DFT results

Task: estimate the r2SCAN result for nitrogen impurity diffusion along the Σ7 [1̄11](321) STGB of FCC iridium (remark: this method missed its lab check).
Answer: Ea along [1̄11], with any defect formation energy included 1.05 eV, Ea along [14̄5], with any defect formation energy included 1.26 eV, activation energy difference relative to bulk diffusion, along the easiest direction -1.21 eV and lowest grain-boundary diffusion activation energy relative to bulk, including the segregation energy -2.29 eV

Task: estimate the r2SCAN result for Mo diffusion along the [11̄00] symmetric tilt boundary with a (112̄2) boundary plane in hcp Ru (remark: this method missed its lab check).
Answer: Ea along [11̄00], with any defect formation energy included 4.27 eV, Ea along [112̄3̄], with any defect formation energy included 3.60 eV, activation energy difference relative to bulk diffusion, along the easiest direction -1.66 eV and lowest grain-boundary diffusion activation energy relative to bulk, including the segregation energy -1.82 eV

Task: estimate the PBEsol result for diffusion of Bi along the fcc Cu Σ5 (310)[001] symmetric tilt GB (remark: the same calculation in r2SCAN missed its lab check).
Answer: Ea along [001], with any defect formation energy included 1.92 eV, Ea along [13̄0], with any defect formation energy included 2.09 eV, activation energy difference relative to bulk diffusion, along the easiest direction 0.36 eV and lowest grain-boundary diffusion activation energy relative to bulk, including the segregation energy -1.35 eV

Q: What does PBEsol give for diffusion of In along the fcc Rh Σ5 (210)[001] symmetric tilt GB (remark: the same calculation in r2SCAN missed its lab check)?
A: The Ea along [001], with any defect formation energy included is 2.45 eV, the Ea along [12̄0], with any defect formation energy included is 2.80 eV, the activation energy difference relative to bulk diffusion, along the easiest direction is -1.31 eV and the lowest grain-boundary diffusion activation energy relative to bulk, including the segregation energy is -2.15 eV.

Task: estimate the RPBE result for H diffusion along the coincidence-site-lattice interface between Rh(111) and N-terminated WC-structured TaN(0001) (periodic interface cell with 16:13 surface cells, 13.9° between the lattices, TaN strain 1.5% × 1.5%) (remark: the same calculation in r2SCAN missed its lab check; an idealized interface).
Answer: Ea along [1̄01], with any defect formation energy included 0.50 eV, Ea along [12̄1], with any defect formation energy included 0.50 eV, activation energy difference relative to bulk diffusion, along the easiest direction 0.13 eV and lowest grain-boundary diffusion activation energy relative to bulk, including the segregation energy -0.12 eV

Task: estimate the r2SCAN result for diffusion of H along the Σ11 (113)[11̄0] symmetric tilt GB in fcc Au (remark: this method missed its lab check).
Answer: Ea along [11̄0], with any defect formation energy included 0.20 eV, Ea along [332̄], with any defect formation energy included 0.25 eV, activation energy difference relative to bulk diffusion, along the easiest direction 0.03 eV and lowest grain-boundary diffusion activation energy relative to bulk, including the segregation energy -0.21 eV

Q: What does RPBE give for N diffusion along the Σ17 (530)[001] symmetric tilt grain boundary in bcc Mo (remark: the same calculation in r2SCAN missed its lab check)?
A: The Ea along [001], with any defect formation energy included is 1.19 eV, the Ea along [35̄0], with any defect formation energy included is 1.19 eV, the activation energy difference relative to bulk diffusion, along the easiest direction is 0.51 eV and the lowest grain-boundary diffusion activation energy relative to bulk, including the segregation energy is -1.28 eV.

Task: estimate the RPBE result for Th diffusion along the coincidence interface of Ir(111) with Al-terminated α-Al2O3(0001) (matched at 3:1 surface cells, rotated by 30°, Al2O3 strained by -1.1% and -1.1%) (remark: the same calculation in r2SCAN missed its lab check; an idealized interface; the cell's two interfaces act on each other across the thin layer).
Answer: Ea along [1̄01], with any defect formation energy included 2.72 eV, Ea along [12̄1], with any defect formation energy included 2.72 eV, activation energy difference relative to bulk diffusion, along the easiest direction -0.14 eV and lowest grain-boundary diffusion activation energy relative to bulk, including the segregation energy -3.20 eV

Q: What does PBEsol give for diffusion of C along the Σ11 (113)[11̄0] symmetric tilt GB in fcc Ag (remark: the same calculation in r2SCAN missed its lab check)?
A: The Ea along [11̄0], with any defect formation energy included is 0.87 eV, the Ea along [332̄], with any defect formation energy included is 1.07 eV, the activation energy difference relative to bulk diffusion, along the easiest direction is -0.07 eV and the lowest grain-boundary diffusion activation energy relative to bulk, including the segregation energy is -0.48 eV.

Q: What does r2SCAN give for F diffusion along the coincidence interface of Rh(111) with TiN(001) (matched at 16:11 surface cells, rotated by 4.3°, TiN strained by 2.4% and -0.8%) (remark: this method missed its lab check; an idealized interface)?
A: The Ea along [1̄01], with any defect formation energy included is 2.26 eV, the Ea along [12̄1], with any defect formation energy included is 2.26 eV, the activation energy difference relative to bulk diffusion, along the easiest direction is -0.20 eV and the lowest grain-boundary diffusion activation energy relative to bulk, including the segregation energy is -2.72 eV.

Q: What does PBEsol give for H bulk diffusion in W (bcc) (remark: the same calculation in r2SCAN missed its lab check)?
A: The Ea (diffusion, incl. any defect formation) is 0.21 eV.

Q: What does r2SCAN give for manganese diffusion along the CSL heterointerface of Rh(111) and β-phase Si₃N₄(0001) (periodic interface cell with 25:3 surface cells, 30° between the lattices, Si₃N₄ strain 2% × 2%) (remark: this method missed its lab check; an idealized interface)?
A: The Ea along [1̄01], with any defect formation energy included is 2.79 eV, the Ea along [12̄1], with any defect formation energy included is 2.79 eV, the activation energy difference relative to bulk diffusion, along the easiest direction is -0.83 eV and the lowest grain-boundary diffusion activation energy relative to bulk, including the segregation energy is -1.25 eV.